Computed values

At the r2SCAN on r2SCAN+rVV10 geometries level, a C atom (in C8H10O2Ru; bonded to 2 H, C and Ru; one of 2 alike) of the adsorbed product of the step Ru(dmbd)(CO)3 → Ru(dmbd)(CO)2* + CO* (dmbd = 2,3-dimethylbutadiene) on bare Ru(0001) (coverage 0.99 per nm²) (remark: the product may have lower forms; a charge-transfer final state, so the main line may lie higher) shows a final-state Bader charge of C, including the core-hole charge of -1.18 e and a Bader electrons gained by the adsorbate upon core-hole creation (overestimates the charge transfer) of 0.86.

According to r2SCAN on r2SCAN+rVV10 geometries, a C atom (in C3H10NSi; bonded to 3 H and Si; one of 3 alike) of reacted SiMe3(NHSiMe3) (split into C3H9Si (on O) and C3H10NSi (on Hf)) on bare monoclinic HfO2(-111) (coverage 0.76 per nm²) (remark: other products may be lower) has a net Bader charge of the carbon atom in the ground state of -0.71 e, a final-state Bader charge of C, including the core-hole charge of -1.36 e, a Bader electrons gained by the adsorbate upon core-hole creation (overestimates the charge transfer) of 0.15 and a full span of initial-state C 1s XPS shifts within the set of like atoms (highest − lowest) of 0.55 eV.

According to r2SCAN on r2SCAN+rVV10 geometries, a C atom (in C3H10N, which has no bond to the surface; bonded to 2 H, N and C) of reacted HNEtMe (turned into C3H10N (with H from the slab, with no bond to the surface)) on α-cristobalite SiO2(101) with 4.9 single silanols per nm² (coverage 0.61 per nm²) (remark: other products may be lower) has a net Bader charge of the carbon atom in the ground state of 0.30 e, a final-state Bader charge of C, including the core-hole charge of -0.77 e and a Bader electrons gained by the adsorbate upon core-hole creation (overestimates the charge transfer) of 0.08.

According to r2SCAN on r2SCAN+rVV10 geometries, a C atom (bonded to 2 H and 2 C; C-C 1.52 to 1.53 Å) of intact adsorbed HexSH on p(2×1)-O/Mo(110) (0.5 ML, threefold hollow) (areal coverage of 0.89 per square nanometer) (remark: at best metastable, as a reacted form is lower) has a net Bader charge of the carbon atom in the ground state of 0.04 e.

According to r2SCAN on r2SCAN+rVV10 geometries, a C atom (bonded to 3 H and N; one of 6 alike) of intact adsorbed SiH(NMe2)3 on clean amorphous InGaZnO₄ surface (areal coverage of 0.86 per square nanometer) (remark: one small patch, and a learned potential made the glass; at best metastable, as a reacted form is lower; a bond of the surface opens) has a net Bader charge of the carbon atom in the ground state of 0.30 e, a final-state Bader charge of C, including the core-hole charge of -0.80 e, a Bader electrons gained by the adsorbate upon core-hole creation (overestimates the charge transfer) of 0.15 and a full span of initial-state C 1s XPS shifts within the set of like atoms (highest − lowest) of 0.69 eV.

At the r2SCAN on r2SCAN+rVV10 geometries level, a C atom (bonded to 2 H, C and Ga; C-C 1.53 Å, C-Ga 2.00 Å; one of 2 alike) of intact adsorbed GaEt3 on unpassivated silicon (100) in the p(2×2) tilted-dimer structure (areal coverage of 0.85 per square nanometer) (remark: at best metastable, as a reacted form is lower) shows a net Bader charge of the carbon atom in the ground state of -0.30 e, a final-state Bader charge of C, including the core-hole charge of -1.13 e, a Bader electrons gained by the adsorbate upon core-hole creation (overestimates the charge transfer) of 0.25 and a full span of initial-state C 1s XPS shifts within the set of like atoms (highest − lowest) of 0.23 eV.

At the r2SCAN on r2SCAN+rVV10 geometries level, a C atom (in C6H18HfN3; bonded to 3 H and N; one of 6 alike) of the adsorbed product of the step Hf(NMe2)4 → Hf(NMe2)3* + NMe2* on W(110) (clean surface) (areal coverage of 0.88 per square nanometer) (remark: the product may have lower forms) shows a net Bader charge of the carbon atom in the ground state of 0.27 e, a final-state Bader charge of C, including the core-hole charge of -0.79 e, a Bader electrons gained by the adsorbate upon core-hole creation (overestimates the charge transfer) of 0.61 and a full span of initial-state C 1s XPS shifts within the set of like atoms (highest − lowest) of 0.83 eV.

At the r2SCAN on r2SCAN+rVV10 geometries level, a C atom (bonded to 3 H and N; one of 8 alike) of intact adsorbed Hf(NMe2)4 on Rh(111) (clean surface) (areal coverage of 1.01 per square nanometer) shows a net Bader charge of the carbon atom in the ground state of 0.30 e, a final-state Bader charge of C, including the core-hole charge of -0.81 e, a Bader electrons gained by the adsorbate upon core-hole creation (overestimates the charge transfer) of 0.58 and a full span of initial-state C 1s XPS shifts within the set of like atoms (highest − lowest) of 0.38 eV.